Calculated properties

| crystal | space group | system | method | remark | result | experimental value |
|---|---|---|---|---|---|---|
| Rb4CdCl6 | R-3c | Cs substituting for Rb (8-fold site), 1 in 16 | HSE06 | - | calculated max. energy gap near E_F 5.343 eV; calculated gap between the highest occupied and lowest unoccupied levels 5.343 eV | - |
| orthorhombic Cu2CdSiS4 | Pmn21, #31 | Fe_Cu defect, 1/8 substitution | M05 | doubtful | calculated max. energy gap near E_F 1.690 eV | undoped Cu2CdSiS4 (wurtz-stannite, Pmn21): band gap = 2.45 eV (300 K, indirect) |
| chalcopyrite CuBSe2 | - | Ge_B defect, 1/8 substitution | r²SCAN | - | calculated max. energy gap near E_F 0.643 eV; calculated gap between the highest occupied and lowest unoccupied levels 0.000 eV | - |
| orthorhombic lithium permanganate (LiMnO4) | Cmcm, #63 | Vac_Mn^0 defect, 48-site supercell | PBEsol | doubtful: the moment doesn't fit the electron count, so bands are partly filled on this k-mesh | calculated max. energy gap near E_F 1.017 eV; calculated gap between the highest occupied and lowest unoccupied levels 0.000 eV | - |
| triclinic In2Al4AsSb5 | P1, #1 | - | HSE06 | - | calculated max. energy gap near E_F 0.979 eV; calculated gap between the highest occupied and lowest unoccupied levels 0.979 eV | - |
| monoclinic BiTeO4 | Cc, #9 | Vac_O^0 defect (site 3 of 8), 24-site supercell | HSE06 | - | calculated max. energy gap near E_F 3.153 eV; calculated gap between the highest occupied and lowest unoccupied levels 3.153 eV | - |
| triclinic MgAuF5 | P-1, #2 | Mg_i^0 defect, 28-site supercell | HISS | doubtful | calculated max. energy gap near E_F 2.878 eV | - |
| monoclinic KHO | P21/c, #14 | Na_K defect, 1/24 substitution | r²SCAN | - | calculated max. energy gap near E_F 4.517 eV; calculated gap between the highest occupied and lowest unoccupied levels 4.517 eV | - |
| orthorhombic SrGa4O7 | Pmn21, #31 | Sr_i^0 defect, 48-site supercell | WC | - | calculated max. energy gap near E_F 1.966 eV; calculated gap between the highest occupied and lowest unoccupied levels 1.966 eV | - |
| La2ScTaO7 | Imma | - | HSE06 | - | calculated max. energy gap near E_F 5.068 eV; calculated gap between the highest occupied and lowest unoccupied levels 5.068 eV | - |
| Ta2O5 | Cmmm | - | HISS+SOC | - | calculated max. energy gap near E_F 4.450 eV; calculated gap between the highest occupied and lowest unoccupied levels 4.450 eV | Ta2O5 (phase not stated): band gap = 3.85 eV (crystalline) |
| orthorhombic Sc3In2GaN6 | Amm2, #38 | Vac_Sc^0 defect (site 3 of 3), 24-site supercell | WC | doubtful: the moment doesn't fit the electron count, so bands are partly filled on this k-mesh | calculated max. energy gap near E_F 0.928 eV; calculated gap between the highest occupied and lowest unoccupied levels 0.000 eV | - |
| Sc2CdS4 | Fd-3m | Sb substituting for S, 12.5% Sb | r²SCAN | - | calculated max. energy gap near E_F 0.313 eV; calculated gap between the highest occupied and lowest unoccupied levels 0.000 eV | undoped Sc2CdS4 (spinel, Fd-3m): optical gap = 2.3 eV (optical absorption) |
| hexagonal Li2Ba2SbBi | P-6m2, #187 | - | rev-vdW-DF2 | - | calculated max. energy gap near E_F 0.552 eV; calculated gap between the highest occupied and lowest unoccupied levels 0.552 eV | - |
| rhombohedral InAl5As6 | R3, #146 | In_i^0 defect, 24-site supercell | TPSSh | - | calculated max. energy gap near E_F 0.802 eV; calculated gap between the highest occupied and lowest unoccupied levels 0.000 eV | - |
| orthorhombic CdSn7O8 | Amm2, #38 | Vac_Sn^0 defect (site 5 of 5), 32-site supercell | HSE06+D3(BJ) | - | calculated max. energy gap near E_F 0.372 eV; calculated gap between the highest occupied and lowest unoccupied levels 0.000 eV | - |
| monoclinic RbSO2H | C2/m, #12 | Ra_Rb defect (5-fold site), 1/8 substitution | r²SCAN | doubtful: the cell isn't fully relaxed | calculated max. energy gap near E_F 1.191 eV; calculated gap between the highest occupied and lowest unoccupied levels 1.029 eV | - |
| trigonal GST-147 | - | Al_Sb defect (site 2 of 2), 1/16 substitution | HSE06 | - | calculated max. energy gap near E_F 0.680 eV; calculated gap between the highest occupied and lowest unoccupied levels 0.680 eV | GeSb4Te7 (amorphous): optical gap = 0.5 eV (film, optical transmission) |
| Zn6S5Se | Cm | I substituting for S (site 3 of 5), 1 in 15 | r²SCAN | - | calculated max. energy gap near E_F 1.896 eV; calculated gap between the highest occupied and lowest unoccupied levels 0.000 eV | - |
| chalcopyrite-type zinc germanium phosphide | - | - | HSE06 | - | calculated max. energy gap near E_F 1.899 eV; calculated gap between the highest occupied and lowest unoccupied levels 1.899 eV | band gap = 2.2 eV (chalcopyrite, 298 K) |
| Ge5S2Se2Te | Cm | - | HSE06 | - | calculated max. energy gap near E_F 0.411 eV; calculated gap between the highest occupied and lowest unoccupied levels 0.411 eV | - |
| trigonal NaInTiF6 | P312, #149 | F_i^0 defect, 27-site supercell | HSE06 | - | calculated max. energy gap near E_F 3.169 eV; calculated gap between the highest occupied and lowest unoccupied levels 1.914 eV; total magnetization of the cell 1 Bohr magnetons; largest local magnetic moment (spin contribution) 0.519 Bohr magnetons | - |
| monoclinic InGaSe3 | C2/m, #12 | Al_Ga defect, 1/6 substitution | TPSSh | - | calculated max. energy gap near E_F 1.376 eV; calculated gap between the highest occupied and lowest unoccupied levels 1.376 eV | - |
| Cd4ZnSeTe4 | Cm | neutral Cd vacancy (site 3 of 4), 30-atom cell | r²SCAN | doubtful: the moment doesn't fit the electron count, so bands are partly filled on this k-mesh | calculated max. energy gap near E_F 1.145 eV; calculated gap between the highest occupied and lowest unoccupied levels 0.000 eV | - |